Simulation summary

Ir3Fe (P4/mmm, no. 123), biaxial ε_∥ = +1.5%, (001) plane by LDA => DOS within ~0.4 eV of E_F 1.163 states/eV per atom, largest local spin magnetic moment μ_spin 1.892 μB
MoMn2 (Fmmm, no. 69) by r²SCAN (remark: doubtful) => DOS within ~0.4 eV of E_F 0.880 states/eV per atom, spin polarisation of the electronic states near the Fermi level -33.71 %, largest local spin magnetic moment μ_spin 3.305 μB
LaY2AlN (P4/mmm) by r²SCAN => DOS within ~0.4 eV of E_F 0.421 states/eV per atom, polycrystalline shear modulus in the Voigt-Reuss-Hill approximation 58.96 GPa, Young's modulus (Voigt–Reuss–Hill average) 143.3 GPa, maximum phonon frequency at Γ (simulation cell) 382.5 cm^-1, Poisson's ratio (Voigt–Reuss–Hill average) 0.215, v_L (polycrystal) 5.654 km/s
Sn3STe3Se2 (P1, no. 1) by rVV10 => DOS within ~0.4 eV of E_F 0.527 states/eV per atom, maximum phonon frequency at Γ (simulation cell) 216.4 cm^-1, mixing enthalpy with respect to R3 Sn3SSe5 and R3 Sn3STe5 18.10 meV atom⁻¹
Pt3Pd3La4Sr2 (I4/mmm, no. 139) by GGA-PBEsol => DOS within ~0.4 eV of E_F 0.558 states/eV per atom, polycrystalline shear modulus in the Voigt-Reuss-Hill approximation 22.67 GPa, Young's modulus (Voigt–Reuss–Hill average) 61.37 GPa, C11 101.5 GPa, C12 59.16 GPa, C13 49.03 GPa
SrCu2O3 (Pmmn) by v2-sregTM => DOS within ~0.4 eV of E_F 0.299 states/eV per atom
CuBaGe3 (Fmm2, no. 42) by SOGGA11 => DOS within ~0.4 eV of E_F 0.270 states/eV per atom
SnZrTiS2Se4 (Cm, no. 8) by LDA => DOS within ~0.4 eV of E_F 0.242 states/eV per atom
Ge5Se6 (C2/m, no. 12) by AM05 => DOS within ~0.4 eV of E_F 0.439 states/eV per atom
NbNiSi (P4/nmm) by GGA-PBEsol => DOS within ~0.4 eV of E_F 0.686 states/eV per atom
Al3AgNiPt (P4mm, no. 99) by r²SCAN => DOS within ~0.4 eV of E_F 0.304 states/eV per atom
NiCo2FeB2 (Fmm2, no. 42) by r²SCAN => DOS within ~0.4 eV of E_F 0.608 states/eV per atom, spin polarisation of the electronic states near the Fermi level -60.18 %, largest local spin magnetic moment μ_spin 2.598 μB
GaHfCo2 (P4/mmm, no. 123) by WC => DOS within ~0.4 eV of E_F 0.736 states/eV per atom
Rh5Co (P4/mmm), at 3 GPa by LDA => DOS within ~0.4 eV of E_F 1.405 states/eV per atom, largest local spin magnetic moment μ_spin 1.220 μB
Al4CuIr (P4/mcc, no. 124) by OFR2 => DOS within ~0.4 eV of E_F 0.382 states/eV per atom
La3P2Te (Immm) by vdW-DF3-opt2 => DOS within ~0.4 eV of E_F 0.342 states/eV per atom
CuPd3Mn2 (P4/mmm, no. 123) by GGA-PBEsol => DOS within ~0.4 eV of E_F 0.466 states/eV per atom, largest local spin magnetic moment μ_spin 3.685 μB
FeGaGe (P4/nmm) by HSE => DOS within ~0.4 eV of E_F 0.301 states/eV per atom
ZrZnIr2 (I4/mmm, no. 139) by BLYP => DOS within ~0.4 eV of E_F 0.337 states/eV per atom
V2Se (P4/nmm) by HSE06+D3(BJ) => DOS within ~0.4 eV of E_F 0.481 states/eV per atom
Al8CoTi2 (P4/mmm, no. 123) by HISS+SOC => DOS within ~0.4 eV of E_F 0.322 states/eV per atom
Ti6Zr3C2N (C2/m, no. 12) by vdW-DF3-opt2 => DOS within ~0.4 eV of E_F 0.858 states/eV per atom
BiGaS (C2/m, no. 12) by LDA => DOS within ~0.4 eV of E_F 0.064 states/eV per atom
AlPt (P2/m, no. 10) by SG4 => DOS within ~0.4 eV of E_F 0.349 states/eV per atom